Calculated properties

| Crystal | Case | Theory | Remark | Result |
|---|---|---|---|---|
| CH3C(ads) → CH3(ads) + C(ads) on Mo(321) | - | RPBE//rev-vdW-DF2 | not checked against measurements | reaction energy at infinite separation of the adsorbed species -0.34 eV |
| elementary step CCCHCHCHCC* + * → CCCHCCHCC* + H* on Ru(10-15) | - | rev-vdW-DF2 | not checked against measurements | reaction energy at infinite separation of the adsorbed species -0.13 eV |
| α-cristobalite SiO2(101) with single silanols (one OH per surface Si) at 4.9 per nm² | reaction Ge-O-H* + Hf(NMe2)4 → Ge-O-Hf(NMe2)3* + HNMe2 (next cycle's ligand exchange; following O-H* + GeCl4 → O-GeCl3* + HCl and then O-GeCl3* + H2O → O-GeCl2(OH)* + HCl and then O-GeCl2(OH)* + H2O → O-GeCl(OH)2* + HCl and then O-GeCl(OH)2* + H2O → O-Ge(OH)3* + HCl; the grafted Ge is bonded to one O of the surface), in-plane supercell area 1.63 nm² | rev-vdW-DF2//r²SCAN+rVV10 | not checked against measurements; other bonds change too | overall reaction energy, from separated reactants to separated products -1.22 eV |